DFT results

1. MnZrSe₃ [P2₁/m]: r2SCAN meta-GGA Weiss temperature -283 K
2. Y7Ir2Se2 [Imm2]: r2SCAN meta-GGA EFG Vzz (Ir) 27.2 ×10²¹ V/m², η of the EFG at Ir 0.95, unsigned quadrupole coupling constant (QCC) of Ir 536 MHz, highest pure quadrupole resonance frequency of iridium 306 MHz